When an unsupported 12-cation-layer (001) slab cleaved from ferroelectric o-HfO2 (Pca21) (polar axis c, 1×2 cell, with 1 × (O²⁻ added on the positive face and O²⁻ taken off on the negative face) per 52 Å² cell) is calculated with r²SCAN+rVV10 (remark: not checked against measurements), the in-plane surface stress τ in the direction of the 5.01 Å cell vector (positive in tension) is 0.34 N/m, the surface stress perpendicular to the 5.01 Å cell edge (tensile positive) is 2.03 N/m and the shear surface stress abs(f12) (axis 1 along the 5.01 Å lattice vector) is 1.57 N/m.